According to r2SCANh, Ag8Zn3Sc4VF28 (space group P-1) has a formation energy of -2.78 eV/atom.
According to HSEsol, Mg8Cd7ZnTe4Se12 (space group P1) has a formation energy of -0.99 eV/atom.
At the r2SCAN+rVV10 level, Nb3Te4 (space group P6_3/m) shows a formation energy of -0.56 eV/atom.
According to r²SCAN, La2Rh2Au (space group Cmmm) has a formation energy of -0.80 eV/atom.